{"formula": "MgCd2Zn2S5", "sg": "Imm2", "case": "(100) surface, 7.9 Å film", "xc": "HSE", "electron affinity χ [eV]": 3.58}
{"formula": "Cs5AuBr4", "sg": "I4/mmm", "case": "(110) surface, 14.4 Å film", "xc": "HSE12", "electron affinity χ [eV]": 1.31}
{"formula": "KIrS2", "sg": "R3m", "case": "(11-20) surface, 16.6 Å film", "xc": "optB86b-vdW", "electron affinity χ [eV]": 3.08}
{"formula": "(001)-oriented nickel metasilicate surface", "sg": "C2/c", "case": "7.3 Å thick film", "xc": "BEEF-vdW", "remark": "doubtful: the cells may differ in a second way, such as a distortion that only some of them made, so their differences needn't come from the stated change", "electron affinity χ [eV]": 5.94}
{"formula": "(11-20)-oriented RbLiRhF6 surface", "sg": "P312", "case": "7.9 Å thick film", "xc": "r²SCAN", "electron affinity χ [eV]": 6.95}
{"formula": "Sc2SiSe", "sg": "R-3m", "case": "(11-20) surface, 3.8 Å film", "xc": "r²SCAN+SOC", "electron affinity χ [eV]": 3.89}
{"formula": "SrYAuSe3", "case": "(010) film, about 8 Å thick (on the ordered crystal's own axes)", "xc": "HISS+SOC", "electron affinity χ [eV]": 3.44}
{"formula": "BeZnSe2", "sg": "Pmc21", "case": "(010) surface, 13.2 Å film", "xc": "r²SCAN+D3(BJ)", "electron affinity χ [eV]": 2.89}
{"formula": "(11-20)-oriented TlMnSbI6 surface", "sg": "P312", "case": "7.5 Å thick film", "xc": "GGA-PBEsol", "electron affinity χ [eV]": 4.09}
{"formula": "(11-20)-oriented ZnMoN2 surface", "sg": "P6_3mc", "case": "4.3 Å thick film", "xc": "optB88-vdW", "electron affinity χ [eV]": 4.91}
{"formula": "(11-20)-oriented YScCu2O4 surface", "sg": "P-3m1", "case": "5.0 Å thick film", "xc": "LDA", "electron affinity χ [eV]": 2.43}
{"formula": "(010)-oriented Mg5CdS6 surface", "sg": "C2/m", "case": "11.1 Å thick film", "xc": "LDA", "electron affinity χ [eV]": 3.82}
{"formula": "BaS3", "sg": "Aea2", "case": "(100) surface, 10.3 Å film", "xc": "LDA", "electron affinity χ [eV]": 3.47}
{"formula": "(11-20)-oriented RbAlPH surface", "sg": "P6_3mc", "case": "5.9 Å thick film", "xc": "HSE", "electron affinity χ [eV]": 2.12}
{"formula": "(010)-oriented monoclinic scandium oxyfluoride surface", "case": "7.7 Å thick film", "xc": "LDA", "electron affinity χ [eV]": 1.29}
{"formula": "NaMgCuF6", "sg": "P312", "case": "(11-20) surface, 5.1 Å film", "xc": "HISS", "remark": "doubtful: the run may have ended in a false, metastable or unconverged electronic or spin state", "electron affinity χ [eV]": 7.13}
{"formula": "(110)-oriented V2Cr2GaSe8 surface", "sg": "Imm2", "case": "10.1 Å thick film", "xc": "HSE", "remark": "doubtful: this k-mesh is coarse for a metal", "electron affinity χ [eV]": 4.75}
{"formula": "(100)-oriented Na2SrCoO4 surface", "sg": "I-4", "case": "11.4 Å thick film", "xc": "GGA-PBEsol", "electron affinity χ [eV]": 4.77}
{"formula": "HgZn3S4", "sg": "P3m1", "case": "(11-20) surface, 3.9 Å film", "xc": "GGA-PBEsol", "electron affinity χ [eV]": 3.66}
{"formula": "(010)-oriented InGa2As2Sb surface", "sg": "Cm", "case": "6.3 Å thick film", "xc": "HSE", "electron affinity χ [eV]": 4.43}
{"formula": "(11-20)-oriented BaCdOS surface", "sg": "P6_3mc", "case": "8.3 Å thick film", "xc": "GGA-PBEsol", "electron affinity χ [eV]": 2.52}
{"formula": "(11-20)-oriented KBiSTe surface", "sg": "R3m", "case": "8.6 Å thick film", "xc": "LDA", "electron affinity χ [eV]": 2.90}
{"formula": "Sn2TeS6", "sg": "P-31m", "case": "sheet, 4-layer", "xc": "r²SCAN+D3(BJ)", "remark": "doubtful: the cell may not be fully relaxed", "electron affinity χ [eV]": 5.05}
{"formula": "GaAlS3", "sg": "Cmc2_1", "case": "sheet, 1-layer", "xc": "r²SCAN", "electron affinity χ [eV]": 3.64}
{"formula": "CaBi2S4", "case": "sheet", "xc": "r²SCAN+D3(BJ)-ATM", "electron affinity χ [eV]": 4.74}
{"formula": "Gd2SCl4", "sg": "C2/c", "case": "(001) surface, 6.8 Å film", "xc": "HSE", "electron affinity χ [eV]": 2.17}
{"formula": "Tl4ZrTe4", "sg": "C2/m", "case": "(110) surface, 8.1 Å film", "xc": "GGA-PBEsol", "electron affinity χ [eV]": 3.78}
{"formula": "(001)-oriented InGaAl2O6 surface", "sg": "C2/c", "case": "5.2 Å thick film", "xc": "HSE12s+SOC", "electron affinity χ [eV]": 4.62}
{"formula": "Ge2PtSe2Te2", "sg": "C2/m", "case": "sheet, 1-layer", "xc": "TASK", "electron affinity χ [eV]": 4.32}
{"formula": "(010)-oriented YGe2NbO6 surface", "sg": "Amm2", "case": "9.3 Å thick film", "xc": "r²SCAN", "electron affinity χ [eV]": 3.26}
{"formula": "Pb3TeO4I2", "sg": "Amm2", "case": "(010) surface, 8.6 Å film", "xc": "HISS+SOC", "electron affinity χ [eV]": 4.84}
{"formula": "(101)-oriented AuGaSe2 surface", "sg": "P4_2/m", "case": "13.2 Å thick film", "xc": "GGA-PBEsol", "electron affinity χ [eV]": 4.04}